Calculated properties

- hydroxylated bixbyite In2O3(111) with 3.4×10¹⁴ cm⁻² bridging OH groups, reaction O-H* + Sn(OMe)4 → O-Sn(OMe)3* + MeOH (first ligand exchange), periodic surface cell, 1.78 nm²: r2SCAN+rVV10 (remark: the saddle may be that of another motion) Bader charge on the reacting H atom in the transition state 0.62 e, Bader charge on the reacting Sn atom in the transition state 2.53 e
- OH-terminated amorphous InGaZnO4 (6.9 OH nm⁻²), reaction O-H* + ZnMe2 → O-ZnMe* + CH4 (first ligand exchange), slab area 1.16 nm² per cell: r2SCAN+rVV10 (remark: one patch of a glass that a learned potential made; charges from the smooth valence density) net Bader charge of the reacting H at the TS 0.41 e, net Bader charge of the reacting Zn at the TS 0.99 e, net Bader charge of the reacting C at the TS -0.40 e
- H/AlN(0001), with the reaction site excluded from the H coverage, reaction C2H5* → H* + C2H4(g) (β-hydride elimination; the group's β H atom goes to a surface Al atom that is two bonds from its site) at two neighbouring top atoms (Al-C2H5 and Al-H), 3/4 ML H, 1.00 nm² supercell: r2SCAN+rVV10 Bader charge on the reacting H atom in the transition state -0.74 e
- H-covered InN(000-1), reaction NH2(g) + H* → NH3(g) (abstraction by a radical) at a surface N atom, H on three top atoms in four, 1.30 nm² cell: r2SCAN+rVV10 Bader charge on the reacting H atom in the transition state 0.42 e
- diamond(100)-(2×1), with one H on each dimer atom, etch step (*C)2CH2 + H(g) → (*C)CH3 + *C• (H• breaking the C-C back bond; once the site has reacted with 1 H2), 1.01 nm² cell: r2SCAN+rVV10 Bader charge on the reacting H atom in the transition state -0.07 e
- hydroxylated w-ZnO(10-10) (3.0 terminal OH, 3.0 bridging OH and 3.0 H2O per nm²), reaction O-H* + SiH(NMe2)3 → O-SiH(NMe2)2* + HNMe2 (first ligand exchange), periodic surface cell, 1.34 nm²: r2SCAN+rVV10 Bader charge on the reacting H atom in the transition state 0.56 e, Bader charge on the reacting Si atom in the transition state 3.13 e, Bader charge on the reacting N atom in the transition state -1.37 e
- pristine rutile GeO2(110), etch step *OH + *OH → *O + H2O(g) (H2O forming from OH and a neighbouring OH; once the site has reacted with 2 HF), supercell cross-section 1.07 nm²: r2SCAN+rVV10 (remark: sensitive to the slab's thickness; charges from the smooth valence density) Bader charge on the reacting H in the TS 0.64 e